Calculated properties

Compound, Method, Remark, Segregation energy relative to the most stable site in bulk Mo (negative = favourable) [eV]
GB diffusion of O in bcc Mo (along the Σ5(310)[001] STGB), r²SCAN, this method missed its lab check, -2.21